Calculated properties

crystal & space group & method & formation energy relative to the convex hull [meV per atom] \\
\hline
In6Ga2Bi & #12 & DFT (r2SCAN) & 95 \\